DFT results

When a knocked-on nitrogen atom in disilicon dinitride oxide (Si2N2O) (sinoite structure, axes c < b < a, bonded to 3 Si, 200-atom cell at 0 K, kicked about 3° off the line of one of its bonds, towards that neighbour, 3° from pointing at a bonded neighbour, 167° from the c axis, on a line that passes 0.1 Å from the Si atom 1.7 Å ahead) is calculated with r²SCAN molecular dynamics (remark: this method missed its lab check in oxides; a lower window of damage may have been missed; from the kinematics of one head-on collision with a free atom), the threshold H ion energy for any lasting displacement damage is 283 eV, the threshold He ion energy for any lasting displacement damage is 102 eV, the threshold B ion energy for any lasting displacement damage is 72.0 eV, the threshold F ion energy for any lasting displacement damage is 72.5 eV, the threshold Ar ion energy for any lasting displacement damage is 92.1 eV and the threshold As ion energy for any lasting displacement damage is 133 eV.
We ran r²SCAN molecular dynamics on a knocked-on arsenic atom in InGaAs2 (CuAu-ordered zinc blende structure, bonded to 2 Ga and 2 In, 144-atom cell at 0 K, kicked about 3° off [1-11], 5° from pointing at a bonded neighbour, on a line that passes 0.2 Å from the Ga atom 2.5 Å ahead) (remark: not checked against measurements; from the kinematics of one head-on collision with a free atom) and found that its threshold H ion energy for any lasting displacement damage is 182 eV, its threshold He ion energy for any lasting displacement damage is 49.4 eV, its threshold B ion energy for any lasting displacement damage is 21.6 eV, its threshold F ion energy for any lasting displacement damage is 14.7 eV, its threshold Ar ion energy for any lasting displacement damage is 10.5 eV and its threshold As ion energy for any lasting displacement damage is 9.52 eV.